First-principles data

[r²SCAN] InZr4Te8 (space group P-3m1): calculated band gap = 0.0 eV